DFT results

r2SCAN+rVV10 run on calcium technetium oxide (CaTc2O8) (No. 164) finished: distance to the next valence band = 0.00 eV
DFT (r2SCAN) run on K2Li3GaO4 (P21/c) finished: distance to the next valence band = 0.00 eV
DFT (r2SCAN) run on Rb3LiSi4 (Pnma) finished: distance to the next valence band = 0.00 eV
r2SCAN+rVV10 run on Tl2TeI4Cl2 (No. 12) finished: distance to the next valence band = 0.36 eV
DFT (r2SCAN) run on rubidium copper palladium selenide (RbCuPdSe5) (No. 11) finished: distance to the next valence band = 0.00 eV
DFT (r2SCAN) run on Ag3NbS4 (Pmn21) finished: distance to the next valence band = 0.38 eV
DFT (r2SCAN) run on RbAsF4 (P21) finished: distance to the next valence band = 0.00 eV
r2SCAN+rVV10 run on CrPHS (No. 160) finished: distance to the next valence band = 1.11 eV